Computed values

pristine Ni(111), surface Ni atom (bonded to 9 Ni, and to O of the adsorbate; level with the adsorbate-free surface's top heavy atom; one of 3 alike) beside reacted MoO2Cl2 (split into ClMoO2 (on Ni) and Cl (on Ni)), surface coverage 1.20 nm⁻² by RPBE ΔSCF on r2SCAN+rVV10 geometries (remark: its lab check passed, but had no case like this; other products may be lower; about the mean of a spin-split line) -> core-level Ni 2p3/2 binding-energy shift (relative to the substrate's own line) -0.17 eV